DFT results

rhombohedral ordered Hf0.75Ti0.25N (No. 166), (01-18) surface plane / BEEF-vdW, on RPBE's structures / adsorption energy of H by BEEF-vdW: -0.50 eV
Zr28Ti8TlIn7Pb6C20Bi6Te (Cm), (001) surface, slab: large / BEEF-vdW, on RPBE's structures / adsorption energy of H by BEEF-vdW: -0.37 eV / adsorption energy of OH by BEEF-vdW: 0.20 eV / adsorption energy of H less that of OH by BEEF-vdW: -0.58 eV
Ti5C4N (C2/m), (101) surface / BEEF-vdW, on RPBE's structures / adsorption energy of H by BEEF-vdW: -0.24 eV
cubic MnFeNiSi (No. 216), (110) surface plane, slab: large / BEEF-vdW, on RPBE's structures / adsorption energy of H by BEEF-vdW: -0.68 eV / adsorption energy of N by BEEF-vdW: -0.73 eV / adsorption energy of H less that of N by BEEF-vdW: 0.05 eV
monoclinic ordered PtSn0.25Si0.75 (No. 4), (100) surface plane, slab: large / BEEF-vdW, on RPBE's structures / adsorption energy of H by BEEF-vdW: -0.62 eV / adsorption energy of CO by BEEF-vdW: -0.41 eV / adsorption energy of H less that of CO by BEEF-vdW: -0.21 eV
tetragonal HfSiAs (No. 129), (001) surface plane, slab: large / BEEF-vdW, on RPBE's structures / adsorption energy of H by BEEF-vdW: -0.22 eV
trigonal Hf5Ti2Sn2N6 (No. 164), (0001) surface plane, slab: large / BEEF-vdW, on RPBE's structures / adsorption energy of H by BEEF-vdW: 0.33 eV / adsorption energy of OH by BEEF-vdW: 0.22 eV / adsorption energy of H less that of OH by BEEF-vdW: 0.10 eV
rhombohedral Ti2CN (No. 166), (10-14) surface plane, slab: large / BEEF-vdW, on RPBE's structures / adsorption energy of H by BEEF-vdW: 0.13 eV
HfZrAu2 (P4mm), (001) surface, slab: large / BEEF-vdW, on RPBE's structures / adsorption energy of H by BEEF-vdW: 0.20 eV / adsorption energy of OH by BEEF-vdW: -0.66 eV / adsorption energy of H less that of OH by BEEF-vdW: 0.86 eV
orthorhombic ScTa2C3 (No. 71), (103) surface plane, slab: large / BEEF-vdW, on RPBE's structures / adsorption energy of H by BEEF-vdW: -0.15 eV
orthorhombic LiFeVO4 (No. 62), (010) surface plane / BEEF-vdW, on RPBE's structures / adsorption energy of H by BEEF-vdW: 0.34 eV
polydymite (trinickel tetrasulfide), (100) surface plane, slab: large / BEEF-vdW, on RPBE's structures / adsorption energy of H by BEEF-vdW: -0.16 eV
monoclinic V3Ni6Al (No. 11), (100) surface plane / BEEF-vdW, on RPBE's structures / adsorption energy of H by BEEF-vdW: -0.36 eV / adsorption energy of N by BEEF-vdW: -1.01 eV / adsorption energy of H less that of N by BEEF-vdW: 0.65 eV
BaRu2P2 (I4/mmm), (001) surface, slab: large / BEEF-vdW, on RPBE's structures / adsorption energy of H by BEEF-vdW: 0.22 eV / adsorption energy of S by BEEF-vdW: -1.72 eV / adsorption energy of H less that of S by BEEF-vdW: 1.94 eV
monoclinic ordered Hf2.5Zr0.5S4 (No. 8), (11-1) surface plane, slab: large / BEEF-vdW, on RPBE's structures / adsorption energy of H by BEEF-vdW: -0.16 eV
tetragonal Pd2CuAl (No. 139), (112) surface plane / BEEF-vdW, on RPBE's structures / adsorption energy of H by BEEF-vdW: -0.14 eV